r2SCAN meta-GGA predicts that CaCr$_{4}$C$_{4}$ (I4/m) has a wavelength (dip in reflectance) of 400 nm and a reflectance (dip in reflectance) of 37 %.

r2SCAN meta-GGA gives Y4Sc (I4/mmm) a wavelength (dip in reflectance) of 390 nm and a reflectance (dip in reflectance) of 44 %.

r²SCAN+rVV10 gives La$_{4}$Bi$_{2}$SbAs (P2/m) a wavelength (dip in reflectance) of 600 nm and a reflectance (dip in reflectance) of 33 %.

r2SCAN meta-GGA gives ordered Mg$_{0.5}$Zn$_{0.5}$Ga$_{2}$ (Pmmm) a wavelength (dip in reflectance) of 720 nm and a reflectance (dip in reflectance) of 84 %.

r2SCAN meta-GGA predicts that CaScIn$_{2}$ (P4/mmm) has a wavelength (dip in reflectance) of 400 nm and a reflectance (dip in reflectance) of 47 %.

r2SCAN meta-GGA gives MnAu6Ge (I4/mmm) a wavelength (dip in reflectance) of 510 nm and a reflectance (dip in reflectance) of 52 %.

r2SCAN meta-GGA gives ScMgAl (P63/mmc) a wavelength (dip in reflectance) of 460 nm and a reflectance (dip in reflectance) of 42 %.

r2SCAN meta-GGA gives full-Heusler Co$_{2}$ZrSn a wavelength (dip in reflectance) of 530 nm and a reflectance (dip in reflectance) of 46 %.

r2SCAN meta-GGA gives TiZnSn (Amm2) a wavelength (dip in reflectance) of 420 nm and a reflectance (dip in reflectance) of 45 %.

r2SCAN meta-GGA predicts that VCrZn$_{4}$ (F$\bar{4}$3m) has a wavelength (dip in reflectance) of 470 nm and a reflectance (dip in reflectance) of 52 %.

r2SCAN meta-GGA predicts that ErTiSi (P4/nmm) has a wavelength (dip in reflectance) of 720 nm and a reflectance (dip in reflectance) of 41 %.

r2SCAN meta-GGA gives SrSn (Pnma) a wavelength (dip in reflectance) of 470 nm and a reflectance (dip in reflectance) of 42 %.

r2SCAN meta-GGA gives MnAg$_{2}$Zn$_{4}$ (Cmmm) a wavelength (dip in reflectance) of 520 nm and a reflectance (dip in reflectance) of 63 %.

r²SCAN+rVV10 gives La4AsTe3 (Cmmm) a wavelength (dip in reflectance) of 700 nm and a reflectance (dip in reflectance) of 12 %.

r2SCAN meta-GGA predicts that HfBe5 (P6/mmm) has a wavelength (dip in reflectance) of 440 nm and a reflectance (dip in reflectance) of 46 %.

r2SCAN meta-GGA predicts that Y$_{2}$TiIr$_{4}$Ga$_{3}$ (P$\bar{4}$m2) has a wavelength (dip in reflectance) of 630 nm and a reflectance (dip in reflectance) of 48 %.

r²SCAN+U gives CdMn7O12 (Im-3) a wavelength (dip in reflectance) of 460 nm and a reflectance (dip in reflectance) of 14 %.

r2SCAN meta-GGA predicts that NbRh$_{2}$ (Pnma) has a wavelength (dip in reflectance) of 610 nm and a reflectance (dip in reflectance) of 58 %.

r2SCAN meta-GGA gives La$_{2}$YAl$_{3}$ (Cmmm) a wavelength (dip in reflectance) of 540 nm and a reflectance (dip in reflectance) of 58 %.

r2SCAN meta-GGA predicts that Sc3AuC (P-6) has a wavelength (dip in reflectance) of 400 nm and a reflectance (dip in reflectance) of 33 %.

r2SCAN meta-GGA predicts that FeAgZn$_{2}$ (R$\bar{3}$m) has a wavelength (dip in reflectance) of 460 nm and a reflectance (dip in reflectance) of 51 %.

r2SCAN meta-GGA predicts that PdRhSe$_{3}$ (R$\bar{3}$) has a wavelength (dip in reflectance) of 530 nm and a reflectance (dip in reflectance) of 50 %.

r2SCAN meta-GGA predicts that TiCoRhSn (F$\bar{4}$3m) has a wavelength (dip in reflectance) of 500 nm and a reflectance (dip in reflectance) of 47 %.

r2SCAN meta-GGA predicts that MgHf (R$\bar{3}$m) has a wavelength (dip in reflectance) of 650 nm and a reflectance (dip in reflectance) of 57 %.